Computed values

cubic rubidium hexabromostannate (under biaxial strain of +1% in the (110) plane, other dimensions fixed) was studied in GGA-PBE, where its mean electronic dielectric constant ε_∞ equals 3.200 and its polarization-averaged long-wavelength refractive index equals 1.789.
Within GGA-PBE, GaN (P63/mmc) (remark: doubtful) is found to have a mean electronic dielectric constant ε_∞ of 6.718 and a polarization-averaged long-wavelength refractive index of 2.592. As measured, GaN (hexagonal, P63mc) has an electronic permittivity of 5.35 (298 K). As measured, GaN (wurtzite, P63mc) has a refractive index of 2.6 (at 360 nm, near band-gap wavelength).
Sr2H2ClBr (P4mm) (at 16 GPa) was studied in PBE+D2, where its mean electronic dielectric constant ε_∞ equals 4.349, its polarization-averaged long-wavelength refractive index equals 2.086 and its refractive index difference n_e − n_o equals 0.014.
lanthanum oxyselenide (La2O2Se) (No. 164) was studied in LDA, where its mean electronic dielectric constant ε_∞ equals 5.727, its polarization-averaged long-wavelength refractive index equals 2.393 and its refractive index difference n_e − n_o equals 0.019.